{"formula": "Ni3Si", "sg": "Pm-3m", "case": "B migration by the interstitial mechanism, at the highest saddle for diffusion in three dimensions, B next to 4 Ni", "xc": "r²SCAN", "shortest B-Ni distance [Å]": 1.76, "distance of B from the nearest ideal Ni site [Å]": 1.24, "length of B's hop [Å]": 1.90}